Simulation summary

1. orthorhombic titanium copper carbide Ti6CuC4 (space group #63): r2SCAN density of electronic states at εF 0.37 per eV per atom
2. tetragonal iron palladium oxide FePdO4 (space group #109): r2SCAN+U density of electronic states at εF 0.23 per eV per atom
3. tetragonal strontium zinc indium germanide Sr2Zn3InGe4 (space group #115): r2SCAN density of electronic states at εF 0.17 per eV per atom
4. Ti3Pd4Sn2 (space group P-3m1): r2SCAN density of electronic states at εF 0.44 per eV per atom